Calculated properties

formula; space group; theory; result
Br6 In1 Li1 Th1; P-31c; r²SCAN+rVV10; calculated band gap Eg 2.9 eV
Y5AuGa2; I4/mcm; r2SCAN; "unscreened plasma energy of the conduction electrons 1.80 eV; minimum principal-axis bare plasma energy ħω_p,min 1.50 eV; energy of the lowest plasmon mode 13.19 eV; −ε1/ε2 at 633 nm 0.58; solar absorptance of an opaque sample 43 %; fraction of daylight transmitted by a 10-nm-thick film 43 %"
Cl2 Cs1 F2 In1; P4/mmm; HSE06; calculated band gap Eg 5.1 eV
Ca2Co4Ge3P; P4mm; r2SCAN; "logarithmic derivative of the magnetic moment with respect to volume 2.28; B 100 GPa"